DFT results

GGA-PBEsol run on Mn3FeNi2 in P4/mmm, +3% biaxial strain in the (110) plane finished: lowest optical-branch frequency at the BZ center (negative for an imaginary mode) = 126.5 1/cm
HSE run on AgTaCl6 in R-3, under an applied pressure of 1.5 GPa finished: computed smallest valence-to-conduction band gap at the same k-point = 3.178 eV
r2SCAN+D3(BJ)-ATM run on LaYBiTe in Cm finished: mean atomic volume = 32.5 Å^3/atom
PET-MAD-S 1.6 (machine-learned potential) run on ZnS in P3m1, +2% biaxial strain in the (10-10) plane finished: lowest optical-branch frequency at the BZ center (negative for an imaginary mode) = 26.83 1/cm
LDA run on RhCu4Al5 in P4/m finished: formation energy = -0.41 eV atom⁻¹
OFR2 run on Ta2BeCo3 in R-3m finished: mean atomic volume = 11.9 Å^3/atom
HSE run on Na2AsPS4 in P1, -1% uniaxial strain along [001] finished: computed smallest valence-to-conduction band gap at the same k-point = 2.381 eV
r²SCAN run on LiTaIrAl in F-43m finished: mean atomic volume = 14.4 Å^3/atom